First-principles data

Crystal, Space group, Case, Method, Remark, Isotropic surface stress f (tensile positive) [N/m]
SbAsTe3, "C2/m, monoclinic", "(100) facet, top layer Te, then AsTe", r2SCAN+rVV10, -, 0.0
Cs2TcF6, P-3m1, "(0001) surface, ending in Cs over 3 F", r²SCAN, -, 0.0
BaZnGe, "P63/mmc, hexagonal", "(10-12) facet, top layer ZnGe, then 2 Ba", r²SCAN, -, 0.3
LiErSe2, "R-3m, rhombohedral", "(0001) facet, top layer half a plane of Li, then Se", r²SCAN, 4f levels left out, -0.4
Ti5Si4, "P41212, tetragonal", "(110) facet, top layer half a plane of Ti, then 2 Si", r²SCAN, -, 1.3
Sc3Te, "Cmcm, orthorhombic", "(021) facet, top layer Sc, then ScTe", r²SCAN, -, 1.1
Sr2PtIrO6, C2/m, "(100) surface, ending in Sr over O", r²SCAN, "The ionisation energy lies outside the usual range, so it may be wrong", -1.0
Ba4Ir3TaO12, R-3m, "(01-12) surface, ending in Ba over O", r²SCAN, -, 0.6
Heusler Co2ZnGe, -, "(100) facet, top layer half a plane of ZnGe, then 2 Co", r²SCAN, -, 1.6
NiPtIrO6, P-31c, "(10-12) surface, ending in half a plane of O over 2 O, half a plane of O and PtIr", r²SCAN, -, 1.0
Bi2PdO4, "P4/ncc, tetragonal", "(110) facet, top layer half a plane of Bi, then 2 O", r²SCAN, -, 0.1
CsH3P2O6, "P-1, triclinic", "(011) facet, top layer 2 H, then half a plane of O and O", r²SCAN, -, 0.2
Ca2Ge, "Pnma, orthorhombic", "(100) facet, top layer Ca, then Ca and 2 Ge", r²SCAN, -, 1.1